Computed values

Calculations on the C_Al–V_Al pair in α-Al2O3 (charge +3, C3 symmetry, local vibrational mode: the 2nd highest of 2, mostly of atoms other than the defect's C) with r2SCAN meta-GGA (remark: its lab check passed, but had no case like this; the ground state's spin is unsure) yield a wave number within the harmonic approximation of 1093 1/cm.
Calculations on the band of the symmetric C-H stretch of CH3 bonded to O (one mode per cell) at the reacting site after the step Si-H* + Hf(MeCp)2Me(OMe) → Si-Hf(MeCp)2(OMe)* + CH4 on Si(100)-(2×1), with one H on each dimer atom (1.2 nm² cell) with r2SCAN+rVV10 (remark: the product may have lower forms) yield a wave number (harmonic) of 2951 1/cm, an anharmonic frequency (Morse estimate) of 2814 1/cm and a harmonic wavenumber ν̃ of the deuterated analogue (D instead of H) of 2113 1/cm.
Calculations on the band of the antisymmetric C-H stretch of CH3 bonded to three Ru (2 modes per cell) at the reacting site after the step OMe* → O* + CH3* (earlier: OMe is adsorbed alone) on bare ruthenium (0001) substrate (1.0 nm² surface cell) with r2SCAN+rVV10 (remark: such values missed their lab check in r2SCAN+rVV10; the product may have lower forms) yield an intensity-weighted harmonic frequency ΣI_iω_i/ΣI_i of 2843 1/cm, an anharmonic frequency (Morse estimate) of 2699 1/cm and a harmonic wavenumber ν̃ of the deuterated analogue (D instead of H) of 2099 1/cm.
Calculations on the Al_Y–Al_Y pair in cubic Y2O3 in Ia-3, no. 206 (charge 0, C1 symmetry, local vibrational mode: the highest of 3, mainly a stretch of O-Al) with HSE06 at r2SCAN's lattice (remark: its lab check passed, but had no case like this; the structure may be metastable in r2SCAN) yield a wave number within the harmonic approximation of 659 1/cm.
Calculations on the C_S–V_S pair in tungstenite (WS2) in P6_3/mmc, no. 194 (2H polytype, at the measured lattice, charge 0, C3v symmetry, local vibrational mode: the highest of 2, 2-fold degenerate) with DFT (PBEsol) yield a wave number within the harmonic approximation of 768 1/cm.
With r2SCAN+rVV10, we obtain for the band of the O-H stretch of hydrogen-bonded OH bonded to Si (mixed with the O-H stretch of hydrogen-bonded OH bonded to Ge; the lower in wavenumber of 2 such; one mode per cell) at the reacting site before the step Ge-O-H* + HfCl4 → Ge-O-HfCl3* + HCl (earlier: GeCl4 binds at O-H and loses Cl as HCl, then H2O replaces the grafted group's Cl with OH, releasing HCl (three times)) on α-cristobalite SiO2(101) with a single-silanol density of 4.9 nm⁻² (1.6 nm² surface cell) (remark: such values missed their lab check in r2SCAN+rVV10) a wave number (harmonic) of 3441 1/cm and a harmonic wavenumber ν̃ of the deuterated analogue (D instead of H) of 2507 1/cm.
Calculations on the Mg_In–P_In pair in cubic InP in F-43m, no. 216 (charge -1, C1 symmetry, local vibrational mode: the 13th highest of 14 found about its light atoms, in a phonon gap) with r2SCAN meta-GGA (remark: its lab check passed, but had no case like this; further local modes may be missing) yield a wave number within the harmonic approximation of 202 1/cm and a harmonic mode frequency ω (defect Mg as ²⁶Mg instead of ²⁴Mg) of 199 1/cm.
With r2SCAN meta-GGA, we obtain for the Ca_Ga–Be_i pair in wurtzite GaN (charge +1, C1 but nearly Cs symmetry, local vibrational mode: the 8th highest of 9 found about its light atoms, in a phonon gap) (remark: its lab check passed, but had no case like this; further local modes may be missing) a wave number within the harmonic approximation of 482 1/cm.
Calculations on the O_As–V_Al pair in B3 AlAs (charge -2, C3v symmetry, local vibrational mode: the 3rd highest of 4, in a phonon gap) with RPBE at r2SCAN's lattice (remark: its lab check passed, but had no case like this) yield a harmonic frequency calculated in the 64-atom host supercell with one k-point of 265 1/cm.
Calculations on the band of the symmetric Si-C stretch of CH3 bonded to Si (one mode per cell) at the reacting site after the step SiMe3(NMe2) → SiMe3* + NMe2* on bare aluminum (111) substrate (1.1 nm² surface cell) with DFT (PBEsol) (remark: such values missed their lab check in r2SCAN+rVV10; the product may have lower forms) yield a wave number (harmonic) of 601 1/cm.
Calculations on a gain peak (mostly the antisymmetric C-H stretch of CH3 bonded to N) in the infrared difference spectrum (after less before, reacting groups only, field normal to the surface, 20 cm-1 line width) of the step SiMe3(NMe2) → SiMe3* + NMe2* on W(110)-(2×1)-O surface, 0.5 ML O in threefold hollows (1.1 nm² surface cell) with r2SCAN+rVV10 (remark: such values missed their lab check in r2SCAN+rVV10; the product may have lower forms) yield a wave number (harmonic) of 3079 1/cm.
Calculations on the band of the C-C stretch of CH3 bonded to C (mixed with the C-C stretch of C bonded to three C and Ru; the lower in wavenumber of 2 such; one mode per cell) at the reacting site after the step Ru(dmbd)(CO)3 → Ru(dmbd)(CO)2* + CO (dmbd = 2,3-dimethylbutadiene) on β-Si3N4(0001) with 6.0 NH2/nm² and 6.0 NH/nm² (1.5 nm² surface cell) with DFT (PBEsol) (remark: such values missed their lab check in r2SCAN+rVV10; the product may have lower forms) yield a wave number (harmonic) of 722 1/cm.
Calculations on the O_As–Sn_Ga pair in zinc-blende GaAs in F-43m, no. 216 (charge 0, C3v symmetry, local vibrational mode: the only one, 2-fold degenerate) with HSE06 at r2SCAN's lattice yield a harmonic frequency calculated in the 64-atom host supercell with one k-point of 407 1/cm.
With DFT (PBEsol), we obtain for the band of the Al-N stretch of NH2 bonded to Al (2 modes per cell) at the reacting site before the step N-H* + SiMe3(NMe2) → N-SiMe3* + HNMe2 on AlN(10-10) slab with a single H adsorbed on every top-layer N and a single NH2 on every top-layer Al (0.9 nm² surface cell) an intensity-weighted harmonic frequency ΣI_iω_i/ΣI_i of 707 1/cm.
With DFT (PBEsol), we obtain for the band of the O-H stretch of hydrogen-bonded OH bonded to Hf (one mode per cell) at the reacting site before the step O-H* + HfCl4 → O-HfCl3* + HCl on amorphous HfO2 surface model (OH coverage = 6.7 nm⁻²) (1.2 nm² surface cell) (remark: such values missed their lab check in r2SCAN+rVV10; one small patch, and a learned potential made the glass) a wave number (harmonic) of 3473 1/cm.
Calculations on the P_Si–V_Hf pair in zircon-type HfSiO4 (charge -3, C2v symmetry, local vibrational mode: the highest of 2) with RPBE at r2SCAN's lattice (remark: its lab check passed, but had no case like this) yield a wave number within the harmonic approximation of 1196 1/cm.